formula & space group & method & net magnetic moment [μB/atom] \\
\hline
KCuHgI$_4$ (potassium copper mercury iodide) & I-4, tetragonal & r2SCAN+rVV10 & 0.00 \\